Calculated properties

Q: What does r2SCAN + T-matrix and Boltzmann transport give for the point defect Sb$_{C}$ in 4H-silicon carbide (4H, on C(h), q = 0, 2S = 1, n$_{def}$ = 1 × 10^20 cm^-3) (remark: this method missed its lab check; leaves out scattering by the defect's spin or reorientation)?
A: The in-plane (⊥ c) lattice thermal conductivity at 300 K is 151 W/m·K and the κ$_{ph}$(300 K) along c is 134 W/m·K.